Calculated properties

[r2SCAN+U] rhombohedral Pb2AcFeO6 (space group R3, rhombohedral): electrons per atom (filled shells, Ac 6d) = 1.1, band centre from the valence band top (filled shells, Ac 6d) = -3.58 eV, electrons per atom (filled shells, Ac 5f) = 0.5, band centre from the valence band top (filled shells, Ac 5f) = -3.16 eV, electrons per atom (filled shells, O 2p) = 4.9, band centre from the valence band top (filled shells, O 2p) = -2.62 eV
[r2SCAN+rVV10] monoclinic TlCeS2Cl (space group P2_1/m, monoclinic): calculated band gap = 1.0 eV
[DFT-r2SCAN] orthorhombic Sc3Cu9Ga2 (space group Immm, orthorhombic): permittivity at 633 nm (ε1) = -11, permittivity at 633 nm (ε2) = 13
[r2SCAN+rVV10] monoclinic CoSnSe3 (space group P2_1/m, monoclinic): formation energy = -0.3 eV per atom
[DFT-r2SCAN] rhombohedral Ti6WIn (space group R-3m, rhombohedral): nearest neighbours (Ti–W) = 2.64 Å, nearest neighbours (Ti–Ti) = 2.69 Å, nearest neighbours (Ti–In) = 2.92 Å
[DFT-r2SCAN] trigonal Sr6IrAg (space group P-31c, trigonal): shear modulus = 8.5 GPa, Young's modulus = 21.9 GPa, Poisson ratio = 0.28, density = 3.86 g/cm³, hydrostatic bulk modulus = 17.0 GPa, universal anisotropy index = 0.32
[DFT-r2SCAN] tetragonal Ti5NiZn4 (space group P4/mmm, tetragonal): magnetisation = 0.23 T, spin polarisation at Fermi level = 1 %
[DFT-r2SCAN] monoclinic Th(TeO3)2 (space group P2_1/c, monoclinic): mean Bader basin volume (Th) = 17.5 Å³, mean Bader basin volume (Te) = 19.0 Å³, mean Bader basin volume (O) = 15.2 Å³
[DFT-r2SCAN] trigonal NaTlCeF6 (space group P-31c, trigonal): volume = 20 Å³ per atom
[DFT-r2SCAN] tetragonal Y2AuO4 (space group I4/mmm, tetragonal): states at Fermi level with spin-orbit coupling = 0.06 per eV per atom
[DFT-r2SCAN] monoclinic Rb2EuGaSi4O12 (space group C2/c, monoclinic), europium-151 Mössbauer spectra: isomer shift against EuF3 (Eu) = 1.5 mm/s
[DFT-r2SCAN] Y4PdAl3 (space group P4/mmm): states at the Fermi level per eV per atom of its element (Y 4d) = 0.39, states at the Fermi level per eV per atom of its element (Pd 4d) = 0.15, states at the Fermi level per eV per atom of its element (Al 3p) = 0.20